Computed values

1. CaLaCuGa(110) in F-43m, no. 216, 12.8 Å film: r²SCAN+SOC workfunction 3.07 eV
2. Zr5Cu2Al in I4/mmm, (100) surface, 6.4 Å film: r2SCAN workfunction 3.70 eV
3. SrZnOTe(11-20) in P6$_{3}$mc, no. 186, 6.2 Å film: r²SCAN+D4 ionization potential 4.98 eV
4. In5P2Sb3 in Immm: LDA (remark: doubtful: it includes the strain energy of another functional's geometry) formation energy per atom 0.02 eV/atom
5. Ba$_{2}$CrNbO$_{6}$ in Fm-3m, no. 225, neutral vacant barium site (Va$_{\mathrm{Ba}}$), 40-atom cell: r2SCAN (remark: not the ground state) M$_{tot}$ per cell 10 Bohr magnetons, maximum atom-resolved spin moment 2.236 Bohr magnetons
6. In$_{3}$Al$_{2}$P$_{3}$Sb$_{2}$ in Imm2, no. 44: r2SCAN average electron effective mass 0.11 m₀
7. Zr$_{4}$TiNbN$_{6}$ in P3m1, no. 156, neutral niobium antisite on the zirconium site (Nb$_{\mathrm{Zr}}$) (site 4 of 4), 48-atom cell: r²SCAN+rVV10 (remark: doubtful: the cells may differ in a second way, such as a distortion that only some of them made, so their differences needn't come from the stated change) near-Fermi-level density of states (DOS, window half-width ≈ 0.4 eV) 0.350 states/eV per atom
8. Li$_{2}$RaSiS$_{4}$(100) in I-42m, no. 121, 9.9 Å film: HSE06 ionization potential 6.52 eV
9. In$_{5}$Al$_{2}$Sb$_{7}$ in P1, no. 1, neutral vacant indium site (Va$_{\mathrm{In}}$) (site 1 of 3), 28-atom cell: r2SCAN average displacement of first-nearest-neighbor atoms away from the defect site -0.352 angstrom, maximum host-atom displacement Δr$_{max}$ 0.451 angstrom
10. Br1 N3 Pb1 in Pnma, No. 62, O_N (site 3 of 3), 1/24 substitution: LDA (remark: doubtful: it includes the strain energy of another functional's geometry) substitutional energy 0.32 eV
11. TlCdF$_{2}$Cl in P4mm, no. 99, neutral vacant cadmium site (Va$_{\mathrm{Cd}}$), 30-atom cell: B3PW91 calculated width of the largest electronic gap close to E$_{F}$ 3.000 eV, calculated ε(lowest unoccupied) − ε(highest occupied) 3.000 eV
12. SrGa$_{2}$O$_{4}$ in Ama2, no. 40, fluorine-for-oxygen substitution (F$_{\mathrm{O}}$) (site 1 of 3), 1 in 24: HSE06 calculated width of the largest electronic gap close to E$_{F}$ 4.239 eV, calculated ε(lowest unoccupied) − ε(highest occupied) 0.000 eV [experiment: undoped SrGa2O4 (phase not stated): optical gap 4.7 eV (optical absorption)]